[r2SCAN] InGa2AlSb3As in Cm: mean distance from Sb to its 4 nearest neighbours = 2.691 Å, mean distance from As to its 4 nearest neighbours = 2.572 Å
[r2SCAN] monoclinic In₄SbAs₃ in Cm, #8: mean distance from Sb to its 4 nearest neighbours = 2.797 Å
[PBE] In5GaSb2As4 in Pm: mean distance from Sb to its 4 nearest neighbours = 2.805 Å
[PBE] monoclinic In₂Ga₂AlSb₃As₂ in Cm, #8: mean distance from Sb to its 4 nearest neighbours = 2.741 Å, mean distance from As to its 4 nearest neighbours = 2.610 Å
[r2SCAN] monoclinic Ga₃Al₅Sb₂As₆ in Cm, #8: mean distance from Sb to its 4 nearest neighbours = 2.614 Å, mean distance from As to its 4 nearest neighbours = 2.477 Å
[PBEsol] monoclinic Ga₂AlSbAs₂ in Cm, #8: mean distance from Sb to its 4 nearest neighbours = 2.601 Å, mean distance from As to its 4 nearest neighbours = 2.484 Å
[PBEsol] InGaPSb in Cm: mean distance from Sb to its 4 nearest neighbours = 2.719 Å
[PBEsol] orthorhombic In₃GaPSb₂As in Pmm2, #25: mean distance from Sb to its 4 nearest neighbours = 2.742 Å